[PET-OMat-S (machine-learned potential)] hexagonal HfMnPd6 (P63/mmc, no. 194): bulk modulus = 186 GPa
[v2-sregTM] Hf2TiSe2Te4, two-dimensional structure: work function = 5.07 eV
[r2SCAN+SOC] tetragonal Nb2Rh9Zn (P4/mmm, no. 123), neutral Zn-on-Nb antisite defect, 48-site supercell, all Δμ = 0 relative to the elemental phases (remark: doubtful: it includes the strain energy of another functional's geometry): defect formation energy = 1.85 eV
[DFT-PBEsol] hexagonal CsNiBr3 (P63/mmc, no. 194), neutral Br vacancy defect, 30-site supercell, all Δμ = 0 relative to the elemental phases: defect formation energy = 1.66 eV
[DFT-r2SCAN] tetragonal TaNi2Al3 (P4/mmm, no. 123), neutral native Al interstitial, 24-atom simulation cell (remark: doubtful: a label or description may not fit the structure that was computed): density of states within about 0.4 eV of the Fermi level = 0.297 states/eV per atom
[DFT-HSE06] monoclinic CdHg4S5(010) (Cm, no. 8), t_film = 6.2 Å: ionization energy = 6.12 eV
[DFT-PBEsol] V2Se3 (Cm): lattice constant a = 5.993 Å, lattice constant b = 10.31 Å, lattice constant c = 6.152 Å, density = 6.316 g/cm³, mean distance to the nearest neighbour = 2.429 Å, β of the conventional cell = 110.4 °
[DFT-HSE06] orthorhombic Cu2In(001) (Cmcm, no. 63), t_film = 8.5 Å: computed band gap = 0.00 eV
[DFT-PBEsol] MgPb3Se2Te2 (R3m), neutral Te-on-Pb antisite (site 2 of 3), 32-atom cell, from the pure elements: defect formation energy = 1.86 eV
[DFT-HSE06] tetragonal Sc3Ru2Al(110) (P4/mmm, no. 123), t_film = 4.6 Å: computed band gap = 0.00 eV
[DFT-PBEsol] monoclinic BaAlNbO5 (C2/c, no. 15): energy of formation = -2.95 eV/atom
[DFT-HSE06] AuCu2GeTe4 (I-42m), neutral Cu vacancy, 32-atom cell, from the pure elements (remark: doubtful: it includes the strain energy of another functional's geometry): defect formation energy = 1.17 eV